Simulation summary

| formula | space group | functional | remark | static k value |
|---|---|---|---|---|
| HfSiC2 | P3m1 | DFT-LDA | doubtful | 18.1 |